According to HSE06, the (100) surface of LaTl5Te4 (C2/m) (9.9 Å film) has a calculated smallest valence-to-conduction band gap at the same k-point of 1.902 eV. According to HISS, a (11$\bar{2}$0)-oriented surface of PdSrF$_{6}$ (R$\bar{3}$m) (film 14.5 angstroms in thickness) has a calculated smallest valence-to-conduction band gap at the same k-point of 5.250 eV. At the LDA level, a (100)-oriented surface of silver thioarsenate (Ag$_{3}$AsS$_{4}$) (I$\bar{4}$2m) (film 14.1 angstroms in thickness) shows a calculated smallest valence-to-conduction band gap at the same k-point of 0.964 eV. At the HSE06+D3(BJ) level, a sheet of AgSCO3F3 (R-3) (2 layers) shows a calculated smallest valence-to-conduction band gap at the same k-point of 5.377 eV. At the HSE06+D3 level, a two-dimensional crystal of TaNaBr$_{6}$ (C2/m) (2 layers thick) shows a calculated smallest valence-to-conduction band gap at the same k-point of 3.021 eV. According to HSE06, a (001)-oriented surface of ZnMgSi$_{2}$O$_{6}$ (C2/c) (film 9.9 angstroms in thickness) has a calculated smallest valence-to-conduction band gap at the same k-point of 4.366 eV. According to vdW-DF-C09, NaO (Immm) has a calculated smallest valence-to-conduction band gap at the same k-point of 2.054 eV. At the rev-vdW-DF2 level, SnHf$_{4}$S$_{10}$ (C2/m) shows a calculated smallest valence-to-conduction band gap at the same k-point of 1.023 eV. At the vdW-DF3-opt2 level, a (11$\bar{2}$0)-oriented surface of AuSr$_{2}$N (R3m) (film 7.6 angstroms in thickness) (remark: doubtful: the gap is so narrow that the bands may be crossed or inverted) shows a calculated smallest valence-to-conduction band gap at the same k-point of 0.193 eV. At the rVV10 level, a two-dimensional crystal of ZrS$_{2}$I$_{2}$ (C2/m) (1 layer thick) shows a calculated smallest valence-to-conduction band gap at the same k-point of 1.496 eV. According to HSEsol, a (11$\bar{2}$0)-oriented surface of Cu$_{2}$MgSe$_{2}$ (R$\bar{3}$m) (film 3.9 angstroms in thickness) has a calculated smallest valence-to-conduction band gap at the same k-point of 2.348 eV. According to HSE06, a BaSnF6(001) slab (Fm-3m) (13.6 Å thin film) has a calculated smallest valence-to-conduction band gap at the same k-point of 7.514 eV. At the PBEsol level, the (110) surface of LaPtAs (I41md) (7.4 Å film) (remark: doubtful: the gap is so narrow that the bands may be crossed or inverted) shows a calculated smallest valence-to-conduction band gap at the same k-point of 0.157 eV. At the LDA level, the (010) surface of HgZnS2 (Pna21) (11.9 Å film) shows a calculated smallest valence-to-conduction band gap at the same k-point of 1.224 eV. At the HSE06 level, a (11$\bar{2}$0)-oriented surface of AlCdSbS (R3m) (film 8.5 angstroms in thickness) shows a calculated smallest valence-to-conduction band gap at the same k-point of 2.096 eV. According to HSE06, the (10-10) surface of ScAl5N6 (P31m) (4.8 Å film) has a calculated smallest valence-to-conduction band gap at the same k-point of 3.428 eV. At the HSE06 level, a (11$\bar{2}$0)-oriented surface of ordered SnS$_{0.2}$Te$_{0.8}$ (R$\bar{3}$m) (film 8.8 angstroms in thickness) shows a calculated smallest valence-to-conduction band gap at the same k-point of 1.078 eV. According to optB88-vdW, a (10$\bar{1}$0)-oriented surface of MgBa$_{2}$F$_{6}$ (P$\bar{3}$m1) (film 14.9 angstroms in thickness) has a calculated smallest valence-to-conduction band gap at the same k-point of 5.047 eV. When bulk Ca3N2 (α, anti-bixbyite, Ia-3) is measured, the band gap is 1.55 eV. According to MS2, a (10$\bar{1}$1)-oriented surface of calcium nitride (Ca$_{3}$N$_{2}$) (P$\bar{3}$m1) (film 8.9 angstroms in thickness) has a calculated smallest valence-to-conduction band gap at the same k-point of 1.093 eV. According to r²SCAN+SOC, a (100)-oriented surface of barium zincate (BaZnO$_{2}$) (Pnma) (film 9.0 angstroms in thickness) has a calculated smallest valence-to-conduction band gap at the same k-point of 1.975 eV. According to HSE06, ordered CdS$_{0.4}$Se$_{0.6}$ (Imm2) has a calculated smallest valence-to-conduction band gap at the same k-point of 1.627 eV. According to mBEEF, the (110) surface of Al2SiTe (I-42d) (14.7 Å film) has a calculated smallest valence-to-conduction band gap at the same k-point of 1.098 eV. At the HISS level, the (010) surface of HgSbTeI (Cm) (4.2 Å film) shows a calculated smallest valence-to-conduction band gap at the same k-point of 2.655 eV. At the HISS level, a (010)-oriented surface of CdLiRbS$_{2}$ (C2/m) (film 6.3 angstroms in thickness) shows a calculated smallest valence-to-conduction band gap at the same k-point of 2.494 eV. At the HSE03 level, a (110)-oriented surface of SnZrS$_{4}$ (Imma) (film 7.7 angstroms in thickness) shows a calculated smallest valence-to-conduction band gap at the same k-point of 1.575 eV. Measurements on bulk In0.5Ga0.5Sb (alloy, F-43m) find a band gap of 0.43 eV. According to HSE06, a (110)-oriented surface of chalcopyrite In$_{0.5}$Ga$_{0.5}$Sb (film 13.4 angstroms in thickness) has a calculated smallest valence-to-conduction band gap at the same k-point of 1.144 eV. At the r²SCAN+SOC level, the (11-20) surface of Ga3Al2P4Sb (R3m) (7.9 Å film) shows a calculated smallest valence-to-conduction band gap at the same k-point of 1.510 eV. According to HSE06, the (010) surface of Ba2ThAg2Se5 (C2/m) (4.3 Å film) has a calculated smallest valence-to-conduction band gap at the same k-point of 2.808 eV. At the HISS level, a (100)-oriented surface of Al$_{4}$GaN$_{2}$P$_{3}$ (I$\bar{4}$m2) (film 3.6 angstroms in thickness) shows a calculated smallest valence-to-conduction band gap at the same k-point of 2.455 eV. At the HISS level, a two-dimensional crystal of AlCoCl$_{6}$ (C2) (2 layers thick) shows a calculated smallest valence-to-conduction band gap at the same k-point of 4.302 eV. At the HISS+SOC level, a two-dimensional crystal of PtSnS$_{3}$Se (Cm) (1 layer thick) shows a calculated smallest valence-to-conduction band gap at the same k-point of 2.751 eV. According to HSE06+D3, AlPS4 (C2/m) has a calculated smallest valence-to-conduction band gap at the same k-point of 3.367 eV.